| formula | space group | system | theory | remark | formation energy E_f [eV] |
|---|---|---|---|---|---|
| PdKCsH2 | I4mm | V_H (q = 0) center (5-fold site), supercell size: 25 atoms, reference: pure elements | SevenNet-l3i5 (machine-learned potential) | doubtful: it relaxed to a cell whose proportions differ from the given one's by over 8% | 0.90 |
| MoK2O3S | C2/m | V_S (q = 0) center, supercell size: 28 atoms, reference: pure elements | r2SCAN+D3(BJ)-ATM | - | 3.47 |
| Al3Ga3N5P | Cm | Al_i (q = 0) center, supercell size: 36 atoms, reference: pure elements | hybrid DFT (HSE06) | doubtful: it includes the strain energy of another functional's geometry | 4.89 |
| HgCdBeTe3 | Cm | V_Hg (q = 0) center, supercell size: 36 atoms, reference: pure elements | DFT (PBEsol) | doubtful | 1.57 |
| Ga7PAs2Sb4 | Imm2 | V_Sb (q = 0) center (site 1 of 4), supercell size: 28 atoms, reference: pure elements | DFT (PBEsol) | - | 2.44 |
| titanium ditelluride | P63mc | V_Te (q = 0) center (site 2 of 2), Te-rich limit, 24-atom supercell | MACE-MPA-0 (machine-learned potential) | doubtful: it includes the strain energy of another functional's geometry | 1.95 |
| InRh7 | Fm-3m | V_In (q = 0) center, In-rich limit, 32-atom supercell | DFT (r2SCAN) | - | 2.49 |
| Zr2Te | C2/m | Zr_Te (q = 0) center (site 2 of 2), Zr-rich limit, 36-atom supercell | DFT-LDA | doubtful: it includes the strain energy of another functional's geometry | 2.11 |